DFT results

Nb₃Pd (Pm3̄n, no. 223), in the V₃Pd lattice by DFT-PBEsol (remark: without LO-TO splitting) -> ω_max(Γ) 347 1/cm
In₅GaAs₃P₃ (P3m1, no. 156) by DFT-r2SCAN (remark: without LO-TO splitting) -> ω_max(Γ) 333 1/cm
Mo₃Co (Pm3̄n, no. 223), in the Mo₃Al lattice by DFT-r2SCAN (remark: doubtful; without LO-TO splitting) -> ω_max(Γ) 250 1/cm
ZrPt₅ (Cmmm, no. 65) by DFT-r2SCAN (remark: without LO-TO splitting) -> ω_max(Γ) 203 1/cm
AuZn (Pm3̄m, no. 221), in the AuCu lattice by DFT-r2SCAN (remark: without LO-TO splitting) -> ω_max(Γ) 170 1/cm
PS (C2/c, no. 15), at 1 gigapascals by r2SCAN+D3(BJ) (remark: without LO-TO splitting) -> ω_max(Γ) 474 1/cm
ordered Sn₀.₁₂₅Ge₀.₇₅Si₀.₁₂₅ (P3m1, no. 156), at 1 gigapascals by DFT-r2SCAN (remark: without LO-TO splitting) -> ω_max(Γ) 374 1/cm
Mg₂GeZn₂O₅ (R3m, no. 160), in the Mg₂CdZn₂O₅ lattice by DFT-PBEsol (remark: without LO-TO splitting) -> ω_max(Γ) 585 1/cm
BaCu2 (P6/mmm), on the lattice of BaAu2 by DFT-r2SCAN (remark: without LO-TO splitting) -> ω_max(Γ) 110 1/cm
Zr2NbSb (Ama2) by DFT-PBEsol (remark: without LO-TO splitting) -> ω_max(Γ) 229 1/cm
PdCu₄ (I4/m, no. 87), uniaxial strain ε = +2.25% along [001] by MACE-MPA-0 (machine-learned potential) (remark: without LO-TO splitting) -> ω_max(Γ) 205 1/cm
PbCdSnSe₃ (P3m1, no. 156) by PET-OMAD-S (machine-learned potential) (remark: without LO-TO splitting) -> ω_max(Γ) 166 1/cm
CaSn₂Se₃ (Immm, no. 71) by DFT (LDA) (remark: without LO-TO splitting) -> ω_max(Γ) 198 1/cm
Ti₃Pd (Pm3̄n, no. 223) by MACE-MPA-0 (machine-learned potential) (remark: without LO-TO splitting) -> ω_max(Γ) 292 1/cm
Rb3KO2 (P-4m2) by PET-OMat-S (machine-learned potential) (remark: without LO-TO splitting) -> ω_max(Γ) 271 1/cm
Cu₂GaBS₄ (I4̄, no. 82), uniaxial strain ε = +1.5% along [100] by DFT-HSE06 (remark: without LO-TO splitting) -> ω_max(Γ) 637 1/cm
ordered HgS₀.₅Se₀.₅ (I4̄2d, no. 122) by Stillinger-Weber (force field) (remark: without LO-TO splitting) -> ω_max(Γ) 341 1/cm
ZnN₆ (P2₁/c, no. 14), uniaxial strain ε = +0.75% along [010] by rVV10 (remark: without LO-TO splitting) -> ω_max(Γ) 2177 1/cm
bcc SF₆ (Im3̄m, no. 229) by MACE-MPA-0+D3(BJ) (machine-learned potential) (remark: without LO-TO splitting) -> ω_max(Γ) 805 1/cm
K₂Zn₂AsSb (P6̄m2, no. 187) by DFT-PBEsol (remark: without LO-TO splitting) -> ω_max(Γ) 230 1/cm
Ag₅Al (P4/mmm, no. 123), uniaxial strain ε = -1.5% along [100] by DFT-PBEsol (remark: without LO-TO splitting) -> ω_max(Γ) 253 1/cm
Mg2LaPt2 (I4/mmm) by DFT-PBEsol (remark: without LO-TO splitting) -> ω_max(Γ) 332 1/cm
SrVZnF₆ (P312, no. 149) by MACE-MPA-0+D3(BJ) (machine-learned potential) (remark: without LO-TO splitting) -> ω_max(Γ) 428 1/cm
Cu₃RhAl₄ (Cmmm, no. 65) by DFT-PBEsol (remark: without LO-TO splitting) -> ω_max(Γ) 339 1/cm